Computed values

r²SCAN predicts that a sheet of In2SeS [P63mc] (3 layers) (remark: doubtful) has an electron affinity (EA) of 4.81 eV.